Simulation summary

Formula & Symmetry & Method & Electronic density of states at the Fermi level N(E_F) [per eV per atom] \\
\hline
orthorhombic In6Mg6Sr & Immm, No. 71 & r2SCAN meta-GGA & 0.30 \\
tetragonal AlNi3Ti2 & P4/mmm, No. 123 & r2SCAN meta-GGA & 0.90 \\
SrAg2Ga2 & I4/mmm & r2SCAN meta-GGA & 0.46 \\
orthorhombic Ag3Cu2Pd7 & Fmmm, No. 69 & r2SCAN meta-GGA & 0.51 \\
ZrTi2Ni2Pd2As4 & Pm & r2SCAN meta-GGA & 0.17 \\
orthorhombic Ge10La7Li8 & Cmmm, No. 65 & r2SCAN meta-GGA & 0.18 \\
monoclinic Cu5Pt2 & C2/c, No. 15 & r2SCAN meta-GGA & 0.32 \\
orthorhombic Al3Sc2Zn & Fmmm, No. 69 & r2SCAN meta-GGA & 0.43 \\
tetragonal GePd3Pt4 & I4/mmm, No. 139 & r2SCAN meta-GGA & 1.14 \\
hexagonal AlB8Ta3 & P6/mmm, No. 191 & r2SCAN meta-GGA & 0.23 \\
cubic Hf2IrMn & Fm-3m, No. 225 & r2SCAN meta-GGA & 0.14 \\
orthorhombic AuGa2Gd2Mg3Y & Amm2, No. 38 & r2SCAN meta-GGA & 0.38 \\
TiMnIrZn & F-43m & r2SCAN meta-GGA & 0.59 \\
rhombohedral GaRh4Sc3 & R-3m, No. 166 & r2SCAN meta-GGA & 0.17 \\
rhombohedral In2MgPd4Y & R-3m, No. 166 & r2SCAN meta-GGA & 0.32 \\
tetragonal As2PdY & I4/mmm, No. 139 & r2SCAN meta-GGA & 0.64 \\